Q: What does rev-vdW-DF2 give for the reaction CH3CO* → CH3C* + O* on Ru(10-15)?
A: The C-O distance in the transition state (breaking bond) is 1.77 Å, the magnitude of the transition state's imaginary frequency (rigid slab) is 445 cm-1, the net Bader charge on the adsorbate in the transition state is -0.93 e and the zero-point correction to the forward barrier is -0.05 eV.

Q: What does rev-vdW-DF2 give for the reaction CHCHCO* → CHCHC* + O* on Rh(211)?
A: The C-O distance in the transition state (breaking bond) is 1.95 Å, the magnitude of the transition state's imaginary frequency (rigid slab) is 399 cm-1, the net Bader charge on the adsorbate in the transition state is -1.04 e and the zero-point correction to the forward barrier is -0.06 eV.

Task: estimate the rev-vdW-DF2 result for the reaction CO* → C* + O* on Mo/N-terminated β-Mo2N(001).
Answer: C-O distance in the transition state (breaking bond) 1.83 Å, magnitude of the transition state's imaginary frequency (rigid slab) 535 cm-1, net Bader charge on the adsorbate in the transition state -1.63 e and zero-point correction to the forward barrier -0.04 eV

Q: What does rev-vdW-DF2 give for CH₂CCHC(CH₂)O(a) → CH₂CCHCCH₂(a) + O(a) on the Mo(111) facet?
A: The C-O distance in the transition state (breaking bond) is 1.84 Å, the magnitude of the transition state's imaginary frequency (rigid slab) is 469 cm-1, the net Bader charge on the adsorbate in the transition state is -2.19 e and the zero-point correction to the forward barrier is -0.07 eV.

Q: What does rev-vdW-DF2 give for CHOH(a) → CH(a) + OH(a), CoSi(100), Co/Si termination?
A: The C-O distance in the transition state (breaking bond) is 1.89 Å, the magnitude of the transition state's imaginary frequency (rigid slab) is 427 cm-1, the net Bader charge on the adsorbate in the transition state is -1.31 e and the zero-point correction to the forward barrier is -0.06 eV.

Task: estimate the rev-vdW-DF2 result for the elementary step CHOH* + * → CH* + OH* on W(110).
Answer: C-O distance in the transition state (breaking bond) 1.75 Å, magnitude of the transition state's imaginary frequency (rigid slab) 337 cm-1, net Bader charge on the adsorbate in the transition state -0.99 e and zero-point correction to the forward barrier -0.03 eV

Q: What does rev-vdW-DF2 give for the reaction acac* → CH3CCHC(CH3)O* + O* on Al-terminated θ-CuAl2(001) (acac: acetylacetonate)?
A: The C-O distance in the transition state (breaking bond) is 1.92 Å, the magnitude of the transition state's imaginary frequency (rigid slab) is 250 cm-1, the net Bader charge on the adsorbate in the transition state is -2.61 e and the zero-point correction to the forward barrier is -0.04 eV.